According to DFT (r2SCAN), the bcc Mo(110) / Lu-terminated CrB-type LuSi(010) junction (listed from the bottom up, matched at 9:4 surface cells, strained by up to 1.5%, each crystal's close-packed rows turned from the last one's by 19°) (remark: an idealized interface) has a net Bader charge of the lower Mo normalized to interface area of -1.1 e/nm² and a net Bader charge per area σ_Bader of the upper LuSi of 1.1 e/nm². According to DFT (r2SCAN), the bcc Mo(110) / C11b Re2Al(103) junction (listed from the bottom up, matched at 6:2 surface cells, strained by up to 2.8%, close-packed rows parallel) (remark: an idealized interface) has a net Bader charge of the lower Mo normalized to interface area of 0.9 e/nm² and a net Bader charge per area σ_Bader of the upper Re2Al of -0.9 e/nm². According to DFT (r2SCAN), the bcc Mo(110)/melt-quenched TiN/bcc Mo(110) junction with a TiN thickness of about 15 Å (the lowest in energy of 3 small samples, listed from the bottom up, close-packed rows parallel) (remark: a learned potential made the glass) has a net Bader charge of the lower Mo normalized to interface area of 1.5 e/nm², a Q_Bader/A of the TiN of -5.3 e/nm² and a net Bader charge per unit area of the upper Mo of 3.9 e/nm². At the DFT (r2SCAN) level, the bcc Mo(110) / 4 atomic planes of W2N (fcc metal with ordered N in half of its octahedral holes)(001) / bcc Mo(110) junction (listed from the bottom up, matched at 8:3:8 surface cells, strained by up to 2.6%, each crystal's close-packed rows turned from the last one's by 8° then 8°) (remark: an idealized interface; a layer is distorted or partly rebuilt; a lower structure may exist) shows a net Bader charge of the lower Mo normalized to interface area of 1.9 e/nm², a Q_Bader/A of the W2N of -4.5 e/nm² and a net Bader charge per unit area of the upper Mo of 2.6 e/nm². At the DFT (r2SCAN) level, the bcc Mo(110)/melt-quenched TaN/bcc Mo(110) junction with a TaN thickness of about 5 Å (the lowest in energy of 3 small samples, listed from the bottom up, close-packed rows parallel) (remark: a learned potential made the glass; the film has reacted with the leads) shows a net Bader charge of the lower Mo normalized to interface area of 3.3 e/nm², a Q_Bader/A of the TaN of -5.4 e/nm² and a net Bader charge per unit area of the upper Mo of 2.1 e/nm².